Calculations on an O vacancy with added N near the interface of monoclinic HfO2(001) on amorphous SiO2 (0.2 Å inside the m-HfO2 layer, measured from interface 1) with HISS (remark: one site in one model; includes a wider rearrangement of the stack; the same calculation in HSE06 missed its lab check) yield a height of the +3/+2 charge-state transition level above the valence band maximum of monoclinic HfO2 of 1.76 eV, a height of the +2/+1 charge-state transition level above the valence band maximum of monoclinic HfO2 of 2.64 eV and a height of the +1/-1 charge-state transition level above the valence band maximum of monoclinic HfO2 of 3.14 eV.